Calculated properties

GaNbO4 (space group I41md), (110) surface, 9.3 Å film / GGA-PBEsol / ionization energy: 7.91 eV
zinc-blende BeO(110), film 8.1 angstroms in thickness / LAK / ionization energy: 7.66 eV
RuCa2H6(111) (space group #225), film 12.3 angstroms in thickness / r2SCAN+D3(BJ)-ATM / ionization energy: 4.07 eV
CrTlO2Cl2 (space group #25), 2D sheet, layer count 1 / LDA (remark: doubtful) / ionization energy: 5.90 eV
AuAg3S2(010) (space group #72), film 19.0 angstroms in thickness / GGA-PBEsol / ionization energy: 4.85 eV
Ga2TeSe, neutral Te vacancy in a sheet, 32-atom supercell / HSE / ionization energy: 5.65 eV
AlSCl (space group #156), 2D sheet, 3L / r2SCAN+D3(BJ) (remark: doubtful) / ionization energy: 8.17 eV
Hg4CdSe3Te2(100) (space group #44), film 8.9 angstroms in thickness / vdW-DF3-opt2 / ionization energy: 5.33 eV
BiSb3Se4Te2 (space group #8), 2D sheet, 2L / HSE06+D3 (remark: doubtful) / ionization energy: 5.72 eV
InScN2(010) (space group #51), film 8.1 angstroms in thickness / SCAN+rVV10 / ionization energy: 3.88 eV
KAsF6(001) (space group #12), film 4.2 angstroms in thickness / HSE12 / ionization energy: 11.61 eV
AlBN2 (space group Pc), (010) surface, 5.6 Å film / TM / ionization energy: 5.04 eV
YFBr2 (space group #71), 2D sheet, 2L / HSEsol / ionization energy: 8.31 eV
AuSrP(100) (space group #71), film 4.3 angstroms in thickness / r²SCAN / ionization energy: 3.74 eV
InPS2Se2(100) (space group #5), film 8.8 angstroms in thickness / r²SCAN / ionization energy: 6.17 eV
ZrPbO3(001) (space group #14), film 11.3 angstroms in thickness / r2SCAN+rVV10 / ionization energy: 5.91 eV
PdCs2S2(010) (space group #71), film 11.0 angstroms in thickness / HSE12s / ionization energy: 4.44 eV
Hf2SSe3, 2D sheet / r2SCAN-L / ionization energy: 5.90 eV
Au2Rb2SeTe(010) (space group #38), film 3.5 angstroms in thickness / HSE (remark: doubtful: the cells may differ in a second way, such as a distortion that only some of them made, so their differences needn't come from the stated change) / ionization energy: 4.50 eV
Sn2MgO3 (space group #25), 2D sheet, layer count 1 / r2SCAN+D3(BJ) (remark: doubtful) / ionization energy: 4.49 eV
Sn5PbSe6(010) (space group #12), film 19.0 angstroms in thickness / HSE / ionization energy: 4.45 eV
Al2In2PSb3(010) (space group #8), film 6.6 angstroms in thickness / HSE / ionization energy: 5.32 eV
Ca5S4Se(010) (space group #12), film 8.0 angstroms in thickness / TASK / ionization energy: 4.57 eV
CuNiF6(11-20) (space group #148), film 7.3 angstroms in thickness / r²SCAN (remark: doubtful) / ionization energy: 9.08 eV
MgCaF4, (001) surface slab, film thickness ~8 Å, plane indexed on the ordered lattice / r²SCAN / ionization energy: 7.92 eV
KNaPdSe2 (space group Cmc21), (110) surface, 7.1 Å film / GGA-PBEsol / ionization energy: 3.77 eV
RaPo(001) (space group #225), film 14.6 angstroms in thickness / GGA-PBEsol / ionization energy: 4.17 eV
HfSi2C3(100) (space group #44), film 4.8 angstroms in thickness / HSE / ionization energy: 4.60 eV
ZnBeS2(100) (space group #33), film 6.2 angstroms in thickness / GGA-PBEsol / ionization energy: 6.26 eV
BaBi2O4 (space group R-3m), sheet, 3 layers / HSE06+D3 / ionization energy: 4.99 eV
CoBa2B2O6(010) (space group #12), film 7.9 angstroms in thickness / r2SCAN+rVV10 (remark: not the ground state) / ionization energy: 4.24 eV
MoTaSi2C4(11-20) (space group #156), film 6.3 angstroms in thickness / HSE / ionization energy: 4.57 eV